compound & space group & system & method & remark & result \\
\hline
monoclinic hafnium oxide & P2$_{1}$/c & Mg$_{Hf}$-Si$_{Hf}$ associate, charge -2, C1 symmetry, local vibrational mode: the highest of 2, mainly a stretch of O-Si & DFT-r2SCAN & - & share of the mode's kinetic energy (on an O 1.64 Å from the defect's Si) 0.48; share of the mode's kinetic energy (on the defect's Si) 0.36; share of the mode's kinetic energy (on an O 1.65 Å from the defect's Si) 0.10 \\
4H-SiC & P63mc & vacancy of C next to interstitial H, 4H polytype, charge -1, C1 symmetry, local vibrational mode: the highest of 2, an asymmetric Si-H-Si stretch & DFT-r2SCAN & - & share of the mode's kinetic energy (on the defect's H) 0.97; angle of the motion from the c axis (for the defect's H) 42 degrees \\
diamond cubic Si & Fd-3m & B on Si's site next to a vacancy of Si, charge 0, Cs symmetry, local vibrational mode: the highest of 2 & DFT-r2SCAN & - & share of the mode's kinetic energy (on the defect's B) 0.78; share of the mode's kinetic energy (on a Si 2.03 Å from the defect's B, the higher in share of 2 such) 0.11; share of the mode's kinetic energy (on a Si 2.03 Å from the defect's B, the lower in share of 2 such) 0.10; angle of the motion from a ⟨110⟩ direction (for the defect's B) 3 degrees \\
α-quartz silica & P3$_{2}$21 & B$_{Si}$-Mg$_{Si}$ associate, charge 0, C1 symmetry, local vibrational mode: the 2nd highest of 4 & DFT-r2SCAN & - & share of the mode's kinetic energy (on the defect's B) 0.50; share of the mode's kinetic energy (on an O 1.36 Å from the defect's B, the higher in share of 2 such) 0.16; share of the mode's kinetic energy (on an O 1.38 Å from the defect's B) 0.11; share of the mode's kinetic energy (on an O 1.36 Å from the defect's B, the lower in share of 2 such) 0.11; angle of the motion from the c axis (for the defect's B) 66 degrees \\
GaN (gallium nitride) & - & B$_{Ga}$-Mg$_{Ga}$ associate, charge -1, C1 symmetry, local vibrational mode: the 2nd highest of 8 & DFT-r2SCAN & may lie within the host's longitudinal optical band & share of the mode's kinetic energy (on the defect's B) 0.28; share of the mode's kinetic energy (on an N 1.59 Å from the defect's B) 0.19; share of the mode's kinetic energy (on an N 1.67 Å from the defect's B) 0.12; share of the mode's kinetic energy (on a nearby N) 0.07; share of the mode's kinetic energy (on an N 1.71 Å from the defect's B) 0.05; share of the mode's kinetic energy (on an N 1.69 Å from the defect's B) 0.05 \\
beta-silicon nitride & - & B$_{Si}$-Hf$_{Si}$ associate, charge -1, C1 but nearly Cs symmetry, local vibrational mode: the 3rd highest of 3, in a phonon gap & DFT-r2SCAN & may lie within the host's longitudinal optical band & share of the mode's kinetic energy (on an N 1.78 Å from the defect's B) 0.23; share of the mode's kinetic energy (on the defect's B) 0.18; share of the mode's kinetic energy (on a nearby Si, the highest in share of 3 such) 0.10; share of the mode's kinetic energy (on a nearby Si, the 2nd highest in share of 3 such) 0.09; share of the mode's kinetic energy (on a nearby Si, the 3rd highest in share of 3 such) 0.08; share of the mode's kinetic energy (on an N 1.51 Å from the defect's B) 0.05 \\